Formula, Space group, Theory, ΔE_f [eV/atom], lab value
Bi3CuSm5, P63/mcm, r2SCAN, -0.82, -
Mn2IrPt, Fm-3m, PBE, -0.19, -
InCuCs2Cl6, P63mc, r2SCAN+rVV10, -1.72, -
MnZr2N3, Immm, r2SCAN, -1.45, -
tin(II) metaphosphate (SnP2O6), C2, PBE, -1.95, -
CrVO4H, Pm, r2SCAN+U+rVV10, -2.14, -
Ge2SiO6, P2/m, r2SCAN+rVV10, -2.17, -
NdMnGe, P4/nmm, r2SCAN, -0.69, -
SnAu2BaS4, C2221, HSEsol, -0.86, -
Ta3ScN4, P63/mmc, r2SCAN, -1.59, -
CuCoTi2, P3m1, r2SCAN, -0.22, -
3R-CaSi2, R-3m, r2SCAN, -0.43, "CaSi2 (C12, R-3m): formation enthalpy = -151 kJ/mol (298 K)"
Cr3KCsS4, P1, r2SCAN+rVV10, -1.08, -
sodium aluminum hydride (NaAlH4), I41/amd, r2SCAN, -0.16, NaAlH4 (I41/a): formation enthalpy = -114 kJ/mol (298.15 K)
PtAuF6, Cmcm, r2SCAN, -1.29, -
TmNaO2, R-3m, r2SCAN, -3.15, -